Simulation summary

Within PET-MAD-S 1.6 (machine-learned potential), PdIrLa (Imma) is found to have a volume of 19.5 Å³ per atom.
GaAlSSe2 (P43) was studied in PET-OMat-S (machine-learned potential), where its volume equals 28.5 Å³ per atom.
Ni3Ir7 (C2/m) (+2.25% biaxial strain in the (001) plane) was studied in PBEsol, where its volume equals 13.5 Å³ per atom.
Within r²SCAN, AlGa6AsSb6 (R3m) (+1% biaxial strain in the (0001) plane) is found to have a volume of 28.5 Å³ per atom.